Simulation summary

We ran r2SCAN on r2SCAN+rVV10 geometries on a surface Hf atom (bonded to 6 O, and to O of the adsorbate; 1.3 Å below the adsorbate-free surface's top heavy atom) beside intact adsorbed CO2 on pristine (-111) facet of m-HfO2 (adsorption density 0.76 nm⁻²) and found that its ground-state q_Bader(Hf) is 2.66 e and its Bader charge of Hf with the core hole (hole charge included) is 2.79 e.